Computed values

[HISS] Ta2NbWC2 (space group P3m1): calculated energy band gap = 0.00 eV
[HSE] L12 NbRu3 (space group #221), +1% uniaxial strain along [001]: calculated energy band gap = 0.00 eV; vs measured: unstrained NbRu3 (phase not stated): band gap = 0 eV (a metal, no gap)
[AM05] orthorhombic Y2IrSi (space group #38), +2% uniaxial strain along [001], other dimensions held: calculated energy band gap = 0.00 eV
[LDA] KSnSe3 (space group P-1): calculated energy band gap = 0.74 eV